| Compound | Symmetry | System | Theory | Remark | Result | experiment |
|---|---|---|---|---|---|---|
| rhombohedral Rb₃CrO₃F₃ | R3 | in the Rb₃MoO₃F₃ lattice | TASK | - | calculated E_g^dir 3.239 eV | - |
| monoclinic RbTaSCl₄ | C2 | - | r2SCAN+D3(BJ)+SOC | - | calculated E_g^dir 2.860 eV | - |
| orthorhombic GeSi₇ | Amm2 | - | TASK | - | calculated E_g^dir 1.093 eV | - |
| MgCd5S2Te4 | P3m1 | - | r2SCAN meta-GGA | - | calculated E_g^dir 0.677 eV | - |
| monoclinic Hf₂SnS₄TeSe | Cm | +2.25% [100]/[010] shear strain | HSE06+D3(BJ) | doubtful | calculated E_g^dir 1.195 eV; strain energy 0.625 meV atom⁻¹ | - |
| rhombohedral NaNCO | R3̄ | - | PBEsol+D3 | - | calculated E_g^dir 5.156 eV | - |
| cadmoselite (cadmium selenide) | - | uniaxially strained by -0.75% along [112̄0] | DD-r2SCANH | - | calculated E_g^dir 1.651 eV | unstrained CdSe (α, P63mc): band gap 1.74 eV (298 K) |
| Ca2Sn3O8 | C2/m | at 15 GPa | SOGGA11-X | - | calculated E_g^dir 7.222 eV | - |
| cubic Rb₂PdH₆ | Fm3̄m | - | HSE03 | - | calculated E_g^dir 4.276 eV | - |
| Sc4InN5 | Immm | - | HSE06 hybrid DFT | - | calculated E_g^dir 1.882 eV | - |
| SrSnTeO6 | P312 | - | B3LYP | - | calculated E_g^dir 4.954 eV | - |
| Si2Ge3C | Imm2 | at 5 GPa | HSE06 hybrid DFT | doubtful | calculated E_g^dir 0.716 eV | - |
| rhombohedral Hg₂Mg₃S₅ | R3m | - | r2SCAN meta-GGA | - | calculated E_g^dir 1.314 eV | - |
| orthorhombic Ga₂S₃ (gallium(III) sulfide) | Fddd | - | DD-r2SCANH | - | calculated E_g^dir 1.792 eV | Ga2S3 (Cc): band gap 2.8 eV |
| trigonal Cd₃Hg₂Zn₃S₈ | P3m1 | under biaxial strain of -1% in the (0001) plane | HSE06 hybrid DFT | - | calculated E_g^dir 1.575 eV; strain energy 1.558 meV atom⁻¹; average in-plane normal stress (+ tensile, − compressive) -1.074 GPa | - |
| cubic Al₄N₃P | P4̄3m | under biaxial strain of +2.25% in the (001) plane | N12-SX | - | calculated E_g^dir 0.566 eV | - |